DFT results

We ran ωB97M-V//ωB97X-D3(BJ) on the gas-phase dissociative ionization e⁻ + Si(vinyl)Cl3 → SiCl3⁺ + C2H3 + 2 e⁻ (remark: not checked against measurements) and found that its thermochemical threshold energy at 0 K is 12.11 eV.

When the gas-phase dissociative electron attachment e⁻ + MoCpMe(CO) → MoCpMe⁻ + CO is calculated with r2SCAN-D4//ωB97X-D3(BJ) (remark: not checked against measurements; a ground state's spin is unsure), the thermochemical threshold energy at 0 K is 1.52 eV.

When the electron-impact fragmentation of WOS gas into the cation WO⁺ and the atomic anion S⁻ is calculated with PBE0-D3(BJ)//ωB97X-D3(BJ) (remark: not checked against measurements; a ground state's spin is unsure), the thermochemical threshold energy at 0 K is 10.62 eV.

We ran B2GP-PLYP-D3(BJ)//ωB97X-D3(BJ) on the gas-phase dissociative ionization e⁻ + CoCp(CO)(PH3) → CoCp(PH3) + CO⁺ + 2 e⁻ (remark: not checked against measurements; the double hybrid and the other functionals disagree) and found that its thermochemical threshold energy at 0 K is 16.48 eV.

We ran r2SCAN-D4//ωB97X-D3(BJ) on dissociative electron attachment to gas-phase Si(O)HBr yielding Br⁻ and Si(O)H (remark: not checked against measurements) and found that its thermochemical threshold energy at 0 K is 0.40 eV.

When the gas-phase ion-pair formation e⁻ + SbCl2(SMe) → SbCl2⁺ + SMe⁻ + e⁻ is calculated with B2GP-PLYP-D3(BJ)//ωB97X-D3(BJ) (remark: not checked against measurements), the thermochemical threshold energy at 0 K is 9.09 eV.

When the gas-phase DEA pathway of AgCl(N2) with AgCl⁻ as the ionic fragment and N2 as the neutral fragment is calculated with PBE0-D3(BJ)//ωB97X-D3(BJ) (remark: not checked against measurements), the thermochemical threshold energy at 0 K is -1.01 eV.

When the gas-phase dissociative electron attachment e⁻ + SiI(NMe2)2 → Si(NMe2)2 + I⁻ is calculated with PBE0-D3(BJ)//ωB97X-D3(BJ) (remark: not checked against measurements), the thermochemical threshold energy at 0 K is -1.24 eV.

We ran B2GP-PLYP-D3(BJ)//ωB97X-D3(BJ) on the gas-phase dissociative electron attachment e⁻ + MoCp2F2 → MoCpF2 + Cp⁻ (remark: not checked against measurements; a ground state's spin is unsure) and found that its thermochemical threshold energy at 0 K is 1.08 eV.

When the gas-phase dissociative ionization e⁻ + SiMe2(OSiMe3)2 → (CH3)2SiOSi(CH3)2OSi(CH3)3 + CH3⁺ + 2 e⁻ (parent molecule: octamethyltrisiloxane) is calculated with ωB97M-V//ωB97X-D3(BJ) (remark: not checked against measurements), the thermochemical threshold energy at 0 K is 13.84 eV.

When the electron-induced loss of a singly charged oxygen cation from gas-phase TaO2I leaving neutral TaOI and 2 free electrons is calculated with ωB97M-V//ωB97X-D3(BJ) (remark: not checked against measurements; a ground state's spin is unsure), the thermochemical threshold energy at 0 K is 20.73 eV.

We ran B2GP-PLYP-D3(BJ)//ωB97X-D3(BJ) on the gas-phase dissociative ionization e⁻ + IrOCl3 → IrOCl2⁺ + Cl + 2 e⁻ (remark: not checked against measurements) and found that its thermochemical threshold energy at 0 K is 11.60 eV.

When the electron-induced loss of a singly charged hydrogen cation from gas-phase InH3(C2H4) leaving neutral InH2(C2H4) and 2 free electrons is calculated with ωB97M-V//ωB97X-D3(BJ) (remark: not checked against measurements), the thermochemical threshold energy at 0 K is 16.49 eV.

When the gas-phase dissociative electron attachment e⁻ + GaMe(nBu) → Ga(nBu) + CH3⁻ is calculated with PBE0-D3(BJ)//ωB97X-D3(BJ) (remark: not checked against measurements), the thermochemical threshold energy at 0 K is 1.58 eV.

When the gas-phase dissociative ionization e⁻ + AuMe2(PMe3) → AuMe2⁺ + PMe3 + 2 e⁻ is calculated with PBE0-D3(BJ)//ωB97X-D3(BJ) (remark: not checked against measurements), the thermochemical threshold energy at 0 K is 8.59 eV.

When dissociative electron attachment to gas-phase CHBr2 yielding Br⁻ and CHBr is calculated with B2GP-PLYP-D3(BJ)//ωB97X-D3(BJ) (remark: not checked against measurements; a ground state's spin is unsure), the thermochemical threshold energy at 0 K is -0.19 eV.

When the gas-phase ion-pair formation e⁻ + HfCl4(NCMe) → HfCl4⁻ + MeCN⁺ + e⁻ (NCMe: acetonitrile) is calculated with PBE0-D3(BJ)//ωB97X-D3(BJ) (remark: not checked against measurements), the thermochemical threshold energy at 0 K is 11.39 eV.

We ran B2GP-PLYP-D3(BJ)//ωB97X-D3(BJ) on the gas-phase ion-pair formation e⁻ + FeCpCl → FeCp⁺ + Cl⁻ + e⁻ (remark: not checked against measurements) and found that its thermochemical threshold energy at 0 K is 7.88 eV.

When the gas-phase dissociative electron attachment e⁻ + ScI2(OH) → ScI(OH) + I⁻ is calculated with CCSD(T)//ωB97X-D3(BJ) (remark: not checked against measurements), the thermochemical threshold energy at 0 K is 0.87 eV.

We ran PBE0-D3(BJ)//ωB97X-D3(BJ) on the gas-phase dissociative electron attachment e⁻ + AsH(CF3) → AsH + CF3⁻ (remark: not checked against measurements) and found that its thermochemical threshold energy at 0 K is 0.94 eV.

When the gas-phase dissociative electron attachment e⁻ + FeCpMe(CO) → FeCp(CO) + CH3⁻ is calculated with B2GP-PLYP-D3(BJ)//ωB97X-D3(BJ) (remark: not checked against measurements; spin-contaminated), the thermochemical threshold energy at 0 K is 2.26 eV.

We ran PBE0-D3(BJ)//ωB97X-D3(BJ) on the electron-impact fragmentation of BCl2(O2CH) gas into the cation BCl(O2CH)⁺ and the atomic anion Cl⁻ (remark: not checked against measurements) and found that its thermochemical threshold energy at 0 K is 8.39 eV.

When the gas-phase dissociative electron attachment e⁻ + GeHEt → GeEt + H⁻ is calculated with CCSD(T)//ωB97X-D3(BJ) (remark: not checked against measurements), the thermochemical threshold energy at 0 K is 2.21 eV.

We ran B2GP-PLYP-D3(BJ)//ωB97X-D3(BJ) on the gas-phase dissociative ionization e⁻ + LaEtCl2 → LaCl2 + C2H5⁺ + 2 e⁻ (remark: not checked against measurements) and found that its thermochemical threshold energy at 0 K is 10.74 eV.